DFT results

Crystal, Symmetry, Case, Theory, Remark, Result
TeSe₂O₆, "P2₁/c, no. 14", -, DFT (r2SCAN), -, photon energy at which the absorption coefficient reaches 10 μm⁻¹ 2.758 eV; spectral reflectance at 589 nm 18.82 %; real part of the complex refractive index at 589 nm 2.532; optical extinction coefficient at a wavelength of 589 nm 0.000; real part of the complex refractive index at 193 nm 1.980; optical extinction coefficient at a wavelength of 193 nm 1.064
Ca-Pt-Ga-Sn compound Ca₃PtGa₃Sn₂, "P6̄2m, no. 189", "(101̄0)-oriented surface, d_slab = 12.5 Å", DFT (r2SCAN), -, calculated band gap E_g 0.0 eV
Sc4Pd2AgGa, R-3m, "neutral Ag vacancy, 32-atom cell", DFT (r2SCAN), -, density of states within about 0.4 eV of the Fermi energy 0.651 states/eV per atom
MgAl2O4 spinel, Fd-3m, "Lu substituting for Mg, 1 in 8", DFT-PBEsol, -, ΔE_sub 2.2 eV
Ca-Mg-Au compound CaMg₄Au₂, "P4₂/mnm, no. 136", "(001)-oriented surface, d_slab = 11.1 Å", DFT (r2SCAN), -, E_vac − E_F 3.7 eV
V-W compound VW, "Fd3̄m, no. 227", "neutral C in an interstitial position (Cᵢ), 32-atom supercell, V-rich conditions", DFT (r2SCAN), -, E_f 0.2 eV
CdVO3, Pnma, "(100) surface, 7.1 Å film", BEEF-vdW, doubtful: it includes the strain energy of another functional's geometry, surface energy 0.7 J/m²
barium yttrium silver telluride (BaYAgTe₃), "Cmcm, no. 63", "As-for-Te substitution (As_Te) (3-fold site), 1/18 substitution", DFT (r2SCAN), -, cell length a 4.497 Å; lattice parameter b 15.10 Å; length of lattice vector c 11.50 Å; mean dopant–neighbour distance over the 3 closest atoms 2.777 Å; relative variation of the volume per atom -0.961 %